{"compound": "the aqueous oxidation of the Si-H bond of SiF3-H by H2O2", "system": "3 further explicit waters, etchant at 1 mol/L, multistep oxidation", "method": "PBE0-D3(BJ)/SMD//B3LYP-D4", "remark": "this method missed its lab check; no saddle was found, so a constrained structure stands in for it; in ωB97M-V/SMD it lies below a neighboring minimum, so is no barrier from that side", "Gibbs free energy of the first transition state (Si-O bond formation and H transfer) relative to the separated reactants at 25 °C [kJ/mol]": 26.7}
{"compound": "wet chemical oxidation of the Si-Ge bond in SiGe (cluster model Si(GeH3)F2-GeH3) by HO2⁻ in water", "system": "with 3 extra water molecules treated explicitly, 1 mol L⁻¹ etchant, oxidation via a multistep mechanism", "method": "PBE0-D3(BJ)/SMD//B3LYP-D4", "remark": "this method missed its lab check; no saddle was found, so a constrained structure stands in for it; in ωB97M-V/SMD it lies below a neighboring minimum, so is no barrier from that side", "G_rel of the 1st TS (forming Si–O bond, 25 °C, zero at separated reactants) [kJ/mol]": 24.4}
{"compound": "Si-O bond hydrolysis (Ga silicate cluster: Si(OH)3-OGa(OH)2(H2O), acid: H3O⁺, solvent: water)", "system": "3 extra explicit H2O, [etchant] = 1 M, associative pathway", "method": "PBE0-D3(BJ)/SMD//B3LYP-D4", "remark": "this method missed its lab check; in ωB97M-V/SMD it lies below a neighboring minimum, so is no barrier from that side; includes the metal's uptake of water; the metal may hold too few waters; forms with a further bridge, which can be much lower, were left out", "G_rel of the 1st TS (forming Si–O bond, 25 °C, zero at separated reactants) [kJ/mol]": 48.8}
{"compound": "breaking of the germanium–silicon bond of Ge(OSiH3)(SiH3)2-SiH3, a cluster mimicking SiGe covered by its native oxide, by the OH⁻ ion in water", "system": "3 extra explicit H2O, [etchant] = 1 M, associative pathway", "method": "LC-ωPBE-D3(BJ)/SMD//B3LYP-D4", "remark": "this method missed its lab check; in ωB97M-V/SMD it lies below a neighboring minimum, so is no barrier from that side", "Gibbs free energy of the first transition state (Ge-O bond formation and H transfer) relative to the separated reactants at 25 °C [kJ/mol]": 32.0}
{"compound": "Ge-H bond cleavage in GeH(SiH3)F-H (SiGe cluster model) by aqueous OH⁻", "system": "3 extra explicit H2O, [etchant] = 1 M, associative pathway", "method": "ωB97M-V/C-PCM//B3LYP-D4", "remark": "this method missed its lab check; no saddle was found, so a constrained structure stands in for it", "G_rel of the 1st TS (forming Ge–O bond, 25 °C, zero at separated reactants) [kJ/mol]": 41.4}
{"compound": "oxidation of the SiGe model compound Ge(SiH3)F2–H at the Ge–H bond with HO2⁻ in aqueous solution", "system": "with 3 extra water molecules treated explicitly, 1 mol L⁻¹ etchant, oxidation via a multistep mechanism", "method": "PBE0-D3(BJ)/SMD//B3LYP-D4", "remark": "this method missed its lab check; no saddle was found, so a constrained structure stands in for it", "G_rel of the 1st TS (forming Ge–O bond, 25 °C, zero at separated reactants) [kJ/mol]": 17.1}
{"compound": "neutral Si–O bond hydrolysis in Si(OH)3–OSi(OH)3 (SiO2 cluster model) in water", "system": "extra explicit H2O: 4, medium: pure water, mechanism: associative", "method": "ωB97M-V/SMD//B3LYP-D4", "remark": "this method missed its lab check; in ωB97M-V/SMD it lies below a neighboring minimum, so is no barrier from that side", "Gibbs free energy of the first transition state (Si-O bond formation and 2 H transfers) relative to the separated reactants at 25 °C [kJ/mol]": 74.4, "Gibbs free energy of TS2 (Si–O bond cleavage with H transfer) relative to the separated reactants at 25 °C [kJ/mol]": 73.2}
{"compound": "cleavage of the Si–O bond in the borosilicate glass model cluster SiF3–OB(OH)2 by aqueous F⁻", "system": "3 extra explicit H2O, [etchant] = 1 M, associative pathway", "method": "ωB97M-V/SMD//B3LYP-D4", "remark": "this method missed its lab check; no saddle was found, so a constrained structure stands in for it", "G_rel of the 1st TS (forming Si–F bond, 25 °C, zero at separated reactants) [kJ/mol]": 21.8}